Simulation summary

| compound | system | method | remark | In 1s binding energy shift in the initial-state approximation, relative to the In mean in the pristine film [eV] | initial-state contribution to the In 1s binding energy shift, referenced to the same atom with no defect present [eV] |
|---|---|---|---|---|---|
| am-InGaZnO₄ | In atom (bonded to 5 O; 3.88 Å from the defect) at an O vacancy (charge +2; the missing O was bonded to 2 Ga and 1 Zn; nearest metals Zn at 1.8 Å, Ga at 2.2 Å, Ga at 2.3 Å, Zn at 2.9 Å and Zn at 3.4 Å) | r2SCAN | not checked against measurements; a learned potential made the glass; without the cell's charged background, about 0.2 eV higher per unit of positive charge; with the core hole its sign may differ | 0.11 | -0.19 |